{"compound": "reaction [VO2(H2O)4]⁺ + C2H2O4 ⇌ [VO(C2HO4)(OH)(H2O)2]⁺ + 2 H2O in water", "system": "ligand, in any protonation state: oxalate", "method": "PBE0-D3(BJ)/SMD//B3LYP-D4 with no outer waters", "remark": "not checked against measurements, and ωB97M-V/SMD's mean absolute error on binding constants is 8.1 log units", "decimal logarithm of the equilibrium constant K at 25 °C": -0.5}
{"compound": "the aqueous equilibrium [SnF(OH)3(H2O)2] + HF ⇌ [SnF2(OH)2(H2O)2] + H2O", "method": "PBE0-D3(BJ)/SMD//B3LYP-D4 with 12 explicit outer waters", "remark": "not checked against measurements, and ωB97M-V/SMD's mean absolute error on binding constants is 1.8 log units", "decimal logarithm of the equilibrium constant K at 25 °C": 5.3}
{"compound": "the aqueous equilibrium [WO2(C2H4NO2)(OH)(H2O)] + C2H5NO2 ⇌ [WO2(C2H4NO2)(C2H5NO2)(OH)] + H2O", "system": "ligand, in any protonation state: glycinate", "method": "LC-ωPBE-D3(BJ)/SMD//B3LYP-D4 with no outer waters", "remark": "not checked against measurements, and ωB97M-V/SMD's mean absolute error on binding constants is 8.1 log units", "decimal logarithm of the equilibrium constant K at 25 °C": 3.2}
{"compound": "conversion of [MoO2(OH)2(H2O)] to [MoO2(O2)(H2O)2] in water with uptake of H2O2 and release of H2O", "system": "ligand, in any protonation state: peroxide", "method": "DLPNO-CCSD(T)/CBS//B3LYP-D4 plus ωB97M-V/SMD solvation with no outer waters", "remark": "not checked against measurements, and ωB97M-V/SMD's mean absolute error on binding constants is 8.1 log units", "decimal logarithm of the equilibrium constant K at 25 °C": 2.5}
{"compound": "conversion of [Ti(C2H3O2)(OH)3(H2O)] to [TiO(C2H3O2)2(H2O)2] in water with uptake of C2H4O2 and release of H2O", "system": "ligand, in any protonation state: acetate", "method": "PBE0-D3(BJ)/SMD//B3LYP-D4 with no outer waters", "remark": "not checked against measurements, and ωB97M-V/SMD's mean absolute error on binding constants is 8.1 log units", "decimal logarithm of the equilibrium constant K at 25 °C": 0.5}
{"compound": "the aqueous equilibrium [VO(OH)3] + C3H4O4 ⇌ [VO(C3H2O4)(OH)(H2O)2]", "system": "ligand, in any protonation state: malonate", "method": "DLPNO-CCSD(T)/CBS//B3LYP-D4 plus ωB97M-V/SMD solvation with no outer waters", "remark": "not checked against measurements, and ωB97M-V/SMD's mean absolute error on binding constants is 8.1 log units; a large T1 diagnostic", "decimal logarithm of the equilibrium constant K at 25 °C": -1.4}
{"compound": "complex formation in water (C2H5NO2 + [TiO(OH)4]²⁻ → [TiO(C2H4NO2)(OH)3(H2O)]²⁻)", "system": "ligand, in any protonation state: glycinate", "method": "LC-ωPBE-D3(BJ)/SMD//B3LYP-D4 with no outer waters", "remark": "not checked against measurements, and ωB97M-V/SMD's mean absolute error on binding constants is 8.1 log units", "decimal logarithm of the equilibrium constant K at 25 °C": 2.5}
{"compound": "complex formation in water (HF + [MoO3F(OH)]²⁻ → [MoO3F2(H2O)]²⁻)", "method": "DLPNO-CCSD(T)/CBS//B3LYP-D4 plus ωB97M-V/SMD solvation with no outer waters", "remark": "not checked against measurements, and ωB97M-V/SMD's mean absolute error on binding constants is 8.1 log units", "decimal logarithm of the equilibrium constant K at 25 °C": 4.2}
{"compound": "the aqueous equilibrium [Si(C2O4)(OH)3]⁻ + C2H2O4 ⇌ [Si(C2O4)2(OH)(H2O)]⁻ + H2O", "system": "ligand, in any protonation state: oxalate", "method": "r²SCAN-D4/SMD//B3LYP-D4 with no outer waters", "remark": "not checked against measurements, and ωB97M-V/SMD's mean absolute error on binding constants is 8.1 log units", "decimal logarithm of the equilibrium constant K at 25 °C": 3.2}
{"compound": "complexation reaction [TeO(OH)2(H2O)] + HF → [TeF(OH)3(H2O)] in water", "method": "DLPNO-CCSD(T)/CBS//B3LYP-D4 plus ωB97M-V/SMD solvation with no outer waters", "remark": "not checked against measurements, and ωB97M-V/SMD's mean absolute error on binding constants is 8.1 log units", "decimal logarithm of the equilibrium constant K at 25 °C": 3.5}
{"compound": "[Ti(OH)4(H2O)2](aq) + C5H2F6O2 ⇌ [Ti(C5HF6O2)(OH)3(H2O)](aq) + 2 H2O", "system": "ligand, in any protonation state: hexafluoroacetylacetonate", "method": "r²SCAN-D4/SMD//B3LYP-D4 with 12 explicit outer waters", "remark": "not checked against measurements, and ωB97M-V/SMD's mean absolute error on binding constants is 1.8 log units", "decimal logarithm of the equilibrium constant K at 25 °C": 14.5}
{"compound": "conversion of [Si(OH)4] to [Si(C3H3O4)(OH)3] in water with uptake of C3H4O4 and release of H2O", "system": "ligand, in any protonation state: malonate", "method": "DLPNO-CCSD(T)/CBS//B3LYP-D4 plus ωB97M-V/SMD solvation with no outer waters", "remark": "not checked against measurements, and ωB97M-V/SMD's mean absolute error on binding constants is 8.1 log units", "decimal logarithm of the equilibrium constant K at 25 °C": -4.1}